DFT results

Crystal & Symmetry & Case & Method & Remark & Result \\
\hline
β-Si3N4(0001) (NH2: 6.0 nm⁻², NH: 6.0 nm⁻²) & - & band of the Si-N stretch of NH2 bonded to Hf and Si (4 modes per cell) at the reacting site after the step N-HfCl3* + NH3 → N-HfCl2(NH2)* + HCl (earlier: HfCl4 binds at N-H and loses Cl as HCl), 1.5 nm² cell & r²SCAN+rVV10 & not checked against measurements; the product may have lower forms; less sure, as it couples to atoms that were held & infrared intensity per cell for polarization perpendicular to the surface 94 km/mol \\
Ge(110) terminated with one F per outermost Ge atom & - & etch step (*Ge)GeF3 + Br(g) → *Ge• + GeBrF3(g) (Br• breaking the last Ge-Ge back bond; once the site has reacted with 2 F2), 1.36 nm² cell & transition-state theory on r²SCAN+rVV10 & this method missed its lab check on barriers; semilocal DFT tends to lower or remove radicals' barriers & log10 of the rate constant (s⁻¹) from the adsorbed state at 25 °C 7.8; log10 of the rate constant (s⁻¹) from the adsorbed state at 250 °C 9.7 \\
a-In–Ga–Zn–O with cation ratio In:Ga:Zn = 2:1:1 & - & O atom (neighbours Zn at 2.05 Å (which has 4 O), In at 2.16 Å (5 O), In at 2.16 Å (5 O), In at 2.38 Å (6 O); 2.57 Å from the defect) at an O vacancy holding one H (charge -1; as H on metal; the missing O was bonded to 1 Ga and 2 Zn; nearest metals Zn at 1.6 Å, Ga at 1.6 Å, Zn at 2.6 Å, Zn at 2.7 Å and Zn at 3.4 Å) & LAK ΔSCF on r²SCAN geometries & not checked against measurements; a learned potential made the glass; it may ionize in a larger cell; metals trap two of the electrons, and in HSE06 such forms are almost never as stable as charge +1; without the cell's charged background, about 0.2 eV higher per unit of positive charge & O 1s core-level binding energy shift relative to the O average in the defect-free film -0.43 eV \\
the reaction Si2H6* → SiH3SiH2* + H* on Mo(110) precovered with 6.2 I per nm² & - & 1.12 nm² cell & harmonic transition-state theory on optB88-vdW//rev-vdW-DF2 & the same calculation in rev-vdW-DF2 missed its lab check on clean surfaces' barriers; it may split as it lands; the saddle is mainly another motion than the bond's breaking; may be too fast, as any rise to the separated fragments isn't counted; a reactant or product has no intact minimum & log10 of the rate constant of the forward reaction in s⁻¹ at 200 °C 9.4; log10 of the rate constant of the forward reaction in s⁻¹ at 300 °C 9.6; log10 of the rate constant of the forward reaction in s⁻¹ at 400 °C 9.8 \\
short-circuited metal-ferroelectric-metal capacitor with (001)-oriented Pca21 Hf0.5Zr0.5O2 and RuAl(110) electrodes & - & 8 cation planes thick, ordered alloy, CsCl-type RuAl strained to fit the film, abrupt single-domain model, polarization counted from cubic fluorite, with 1/2 H added for each outermost cation at its top interface, polarized toward the top interface, planes counted from the interface that the polarization points away from & r²SCAN+rVV10 & not checked against measurements & layer-projected DOS at the Fermi energy, cation layer 7 0.0048 per eV per cation; layer-projected DOS at the Fermi energy, cation layer 8 0.080 per eV per cation \\
SiH2Cl2* → SiH2Cl* + Cl* over Si-terminated NiSi2(111) in the presence of 1.7 PF3 per nm² & - & 1.15 nm² cell & r²SCAN+rVV10//rev-vdW-DF2 & the same calculation in rev-vdW-DF2 missed its lab check on clean surfaces' barriers; an adsorbed state may be short-lived; only an estimate, as no saddle converged & reaction barrier measured from the adsorbed reactant 0.59 eV; reverse activation barrier from the separately adsorbed products 1.76 eV \\
initially bare rutile SnO2(110), after adsorbing 6.2 H per nm² & - & 1.29 nm² cell & r²SCAN+rVV10 & a rebuilt layer, which a real surface needn't reach; electrons probably enter the slab's conduction band, so it's sensitive to the cell and method; from a provisional projection; sensitive to the slab's thickness & initial mean ICOHP of intact O–Sn backbonds, surface O later bonded to 1 added H -5.21 eV; mean ICOHP per intact O–Sn back bond in the modified surface, surface O carrying 1 added H -3.81 eV \\
gas-phase ligand exchange Ir(acac)(cod) + Al(CH3)3 → Ir(CH3)(cod) + Al(acac)(CH3)2 & - & acac: acetylacetonate, cod: 1,5-cyclooctadiene & r²SCAN-D4//ωB97X-D3(BJ) & not checked against measurements; a lower saddle may exist & ΔH_TS (298 K, singlet, step 2 of 2, vs. separated reactants) -93.2 kJ/mol \\
all-amorphous Al2O3-on-In3GaZn2O8 stack & - & Zn atom (bonded to 4 O at 1.93 to 2.02 Å; 3.1 Å from the defect's centre; 0.5 Å into the amorphous In3GaZn2O8 from the interface) at an O vacancy with added NH (charge +6; 0.6 Å into the amorphous In3GaZn2O8 from the interface) in a stack & PBEsol ΔSCF on HSE06 geometries & atoms' shifts narrowly missed their lab check; one small model of the interface; includes a wider rearrangement of the stack; an unsure alignment; atoms move off their sites; the passivant doesn't stay bonded at the defect & XPS binding-energy shift of Zn 2p from the same atom's defect-free value 1.35 eV; initial-state term of ΔE_B(Zn 2p) relative to the same atom in the defect-free model 1.44 eV; final-state relaxation contribution to the Zn 2p BE shift vs. the same atom with no defect -0.09 eV \\
clean GaP(110) & - & reaction H2S(g) → SH* + H* (dissociative adsorption; SH goes to the Ga atom and H to the P atom) at two bonded surface atoms (bare Ga and bare P), 1.25 nm² cell & rev-vdW-DF2//r²SCAN+rVV10 & r2SCAN+rVV10 missed its lab check on barriers & ΔE‡ relative to the adsorbed reactants 0.85 eV; transition state energy E_TS referenced to the non-interacting reactants -0.03 eV; ΔE‡_rev 1.09 eV \\
bare tetragonal SrTiO3(001), SrO-ended & - & ordered monolayer of the carboxylic acid C9H18O2 (R-COOH → RCOO* + H*, R = octyl, H* on a surface anion), 3.3 molecules per nm², 1 per cell & optB88-vdW on rev-vdW-DF2 geometries & not checked against measurements & reaction energy per molecule relative to the uncoated surface and gas-phase molecules (negative = favorable) -3.24 eV \\
unpassivated Ge(111)-2×2 surface with germanium adatoms & - & neutral Se atom on Ge's site, 1.66 nm² cell & RPBE//r²SCAN+rVV10 & r2SCAN+rVV10 missed its lab check; the dopant has lost some of that site's bonds & segregation energy, sixth layer → adatom position, negative if favourable -1.68 eV; segregation energy from the 6th to the 2nd atomic layer, negative if favorable -1.46 eV \\
tetragonal molybdenum disilicide (MoSi2) & I4/mmm, #139 & (001) cleavage with Nb replacing Mo atoms at the fracture plane, C11b structure, 2.44 Nb per nm² or 1 per 4 primitive cells of the plane, neutral cell, cut between atomic planes 1.33 Å apart, with Si outermost on both sides & r²SCAN & - & traction at a rigid opening displacement of 0.25 Å 26.6 GPa; traction at a rigid opening displacement of 0.45 Å 33.7 GPa; traction at a rigid opening displacement of 0.58 Å 34.6 GPa; traction at a rigid opening displacement of 0.65 Å 34.4 GPa; traction at a rigid opening displacement of 0.9 Å 31.2 GPa; traction at a rigid opening displacement of 1.4 Å 18.8 GPa \\
bare Si0.5Ge0.5(100), with buckled dimers (p(2×2)) & - & Si atom (bonded to 3 Cl and Si, and to Ge of the surface) of intact adsorbed Si2Cl6, coverage 0.82 per nm² & r²SCAN on r²SCAN+rVV10 geometries & one random arrangement of the alloy; at best metastable, as a reacted form is lower & ground-state Bader charge of Si 2.06 e; Bader charge on Si in the core-hole state, including the charge of the hole 1.08 e; change in adsorbate Bader electron population from the ground state to the core-hole state (overestimates electron transfer) 0.65 \\
gallium(III) nitride (GaN) & - & boron substituting for gallium paired with calcium substituting for gallium (B(Ga)–Ca(Ga)), charge -1, Cs symmetry, local vibrational mode: the 2nd highest of 8 found about its light atoms & r²SCAN & the structure may be metastable in r2SCAN & ¹¹B→¹⁰B isotope shift of the harmonic frequency for the defect's B atom 28.5 1/cm \\
perovskite BaZrO3 with 1 Zn_Zr and 2 Ta_Zr substitutions in 8 formula units & - & lowest arrangement found, stress-free, space group P4/mmm, pseudocubic axes a ≤ b ≤ c & r²SCAN+rVV10 & this method missed its lab check; its symmetry isn't settled & soft TO mode frequency for E ∥ a 114 1/cm; ω_soft (E ∥ b) 78 1/cm; soft-mode frequency along the c axis 78 1/cm; fraction of the a-axis ionic permittivity due to the soft mode 0.26; Δε_soft/ε_ion along b 0.16; ratio of the soft-mode dielectric strength to the ionic permittivity along c 0.16 \\